According to r2SCAN+rVV10, the (111) surface plane of bismuth(III) azide (space group No. 2) has a specific surface energy of 0.32 J/m^2. According to r2SCAN, the (131) surface plane of CsNdCuTe3 (space group No. 63) has a specific surface energy of 0.26 J/m^2. At the r2SCAN level, the (117) surface of VFe4 (space group Fmmm) shows a specific surface energy of 2.70 J/m^2. According to r2SCAN+rVV10, the (01-11) surface plane of Cs4MgF6 (space group No. 167) has a specific surface energy of 0.42 J/m^2. According to r2SCAN+rVV10, the (310) surface plane of In3GaP4 (space group No. 215) has a specific surface energy of 1.05 J/m^2. At the r2SCAN+rVV10 level, the (103) surface plane of AgCuHgSnTe4 (space group No. 82) shows a specific surface energy of 0.46 J/m^2. According to r2SCAN+rVV10, the (20-1) surface of AgBiTe (space group C2/m) (remark: perhaps lowered by a distortion) has a specific surface energy of 0.33 J/m^2. According to PBEsol, the (11-1) surface plane of Y15Ag16SbSe32 (space group No. 1) has a specific surface energy of 0.54 J/m^2. According to r2SCAN, the (100) surface plane of HoNi2Al5 (space group No. 71) (non-spin-polarized) has a specific surface energy of 1.69 J/m^2. According to r2SCAN, the (110) surface plane of Fe7Os (space group No. 229) has a specific surface energy of 2.58 J/m^2. According to r2SCAN+U, the (100) surface of CuCrTeO6 (space group P42nm) has a specific surface energy of 0.82 J/m^2. At the r2SCAN+rVV10 level, the (103) surface plane of antimony selenide iodide (space group No. 62) shows a specific surface energy of 0.26 J/m^2. At the r2SCAN+rVV10 level, the (11-22) surface plane of Hf2TaMn3 (space group No. 194) shows a specific surface energy of 2.50 J/m^2. According to r2SCAN, the (010) surface plane of suolunite (Ca2Si2O5(OH)2·H2O) has a specific surface energy of 0.84 J/m^2. According to r2SCAN+D4, the (011) surface plane of YAlC (space group No. 63) has a specific surface energy of 1.52 J/m^2. At the r2SCAN level, the (201) surface of BiInTe (space group Pnma) (remark: may be polar) shows a specific surface energy of 0.38 J/m^2.